First-principles data

Crystal  Space group  System  Functional  Remark  Ionization energy [eV]
MnK6S4  P63mc  (11-20) surface, K-terminated, with KS beneath, from the bulk band edges  HSE06 hybrid DFT  -  3.0
ordered Sr0.5Ca0.5Se0.5S0.5  R3m  (10-17) surface, terminated by half a layer of Ca, with Se beneath, from the bulk band edges  r2SCAN+rVV10  -  4.7
beta-K2SO4-type ZnCs2Cl4  -  (100) surface, Cl-terminated, with Cs beneath, from the bulk band edges  r2SCAN+rVV10  -  6.5
Cs2WS4  Pnma  (101) surface, ending in Cs over 2 S and S, from the bulk band edges  HSE06 hybrid DFT  -  5.6
Sb2F7  P21/m  (011) surface, terminated by 2 F, with F beneath, from the bulk band edges  r2SCAN+rVV10  -  8.6
YAgC2O6  C2/c  (11-1) surface, YCO2-terminated, with O beneath, from the bulk band edges  r2SCAN meta-GGA  -  6.3
GeSb4S7  P21/m  (001) surface, S-terminated, with Ge beneath, from the bulk band edges  HSE06 hybrid DFT  -  5.9
SnZnSbP  Cc  (010) surface, Zn-terminated, with P beneath, from the bulk band edges  r2SCAN+rVV10  -  4.9
AlMg2AgTe4  I-42m  (110) surface, AgAlTe2-terminated, with Te beneath, from the bulk band edges  r2SCAN+rVV10  -  5.8
ReBa2O5  Pnma  (100) surface, terminated by BaO2 (out of BaReO2), with O, Re (out of BaReO2) and BaO beneath, from the bulk band edges  r2SCAN meta-GGA  -  2.4
YSc3(BO3)4  P-1  (11-2) surface, ending in 4 O over YSc3B4O4, from the bulk band edges  r2SCAN meta-GGA  -  7.3
CaGa2As2  R-3m  (10-11) surface, ending in Ga over As, from the bulk band edges  r2SCAN meta-GGA  -  3.2
RhSr2SbO6  P21/c  (001) surface, terminated by 2 O, with RhSb beneath, from the bulk band edges  HSE06 hybrid DFT  -  6.0
AlAgSeS  Cc  (110) surface, Se-terminated, with Al beneath, from the bulk band edges  HSE06 hybrid DFT  -  6.6
Cu2MgSiTe3S  Cm  (11-1) surface, ending in half a plane of Mg over Te, from the bulk band edges  HSE06 hybrid DFT  -  5.2
LiSbS2  R-3  (4-1-32) surface, ending in half a plane of Li6Sb6S10 over S, from the bulk band edges  HSE06 hybrid DFT  -  6.2
Ba3GaS4Br  Pnma  (010) surface, ending in Ba over S, from the bulk band edges  HSE06 hybrid DFT  -  4.4
Ba2Ge  Pnma  (010) surface, ending in Ba2Ge over Ba2Ge, from the bulk band edges  HSE06 hybrid DFT  -  2.3
double perovskite RuDySr2O6  -  (010) surface, O-terminated, with O and Sr beneath, from the bulk band edges  HSE06 hybrid DFT  4f levels left out  6.5
CoGaCr2O6  R3  (11-20) surface, ending in O over 2 O, from the bulk band edges  r2SCAN+U  -  6.5
ordered CdSn0.5Si0.5P2  I-4  (001) surface, terminated by half a layer of P, with CdSi beneath, from the bulk band edges  HSE06 hybrid DFT  -  6.1
YN3O9  P21/c  (100) surface, O-terminated, with O and N beneath, from the bulk band edges  r2SCAN+rVV10  -  8.6
Cd2OSe  I-42d  (101) surface, terminated by half a layer of Cd, with Se beneath, from the bulk band edges  HSE06 hybrid DFT  -  6.2
HfNiF6  Fm-3m  (210) surface, terminated by F (out of NiHfF4), with half a layer of F, NiHfF3 (out of NiHfF4) and 2 F beneath, from the bulk band edges  HSE06 hybrid DFT  -  10.0
MgBaTe2O7  Ama2  (010) surface, Ba-terminated, with 2 O beneath, from the bulk band edges  r2SCAN meta-GGA  -  5.2
InBiBa2Se5  Cmc21  (100) surface, InBiBa2Se5-terminated, with InBiBa2Se5 beneath, from the bulk band edges  r2SCAN+rVV10  -  5.0
CaGeSiO5  C2/c  (100) surface, ending in O over O and CaGeSiO, from the bulk band edges  HSE06 hybrid DFT  -  8.1
PdGeF6  R-3  (01-12) surface, ending in F over 2 F, from the bulk band edges  r2SCAN meta-GGA  -  9.0
Zn4Cu2Sr9O14  C2/m  (001) surface, Zn-terminated, with O beneath, from the bulk band edges  r2SCAN meta-GGA  -  4.3
SnIn2ZnSb4  I-42m  (110) surface, Sb-terminated, with 2 In beneath, from the bulk band edges  HSE06 hybrid DFT  -  4.7
Sr2SeS  P4/mmm  (100) surface, ending in half a plane of SrS over SrSe, from the bulk band edges  HSE06 hybrid DFT  -  5.0
Ge3SeS2  P21/m  (001) surface, ending in S over Ge, from the bulk band edges  r2SCAN+rVV10  -  5.0